Computed values

Task: estimate the Tersoff (force field) result for trigonal Ge2 Si1 (P3m1) ((0001)-plane biaxial strain: -2.25%, cell clamped out of plane).
Answer: energy relative to the unstrained cell 15.28 meV/atom and mean in-plane stress, positive in tension -5.253 GPa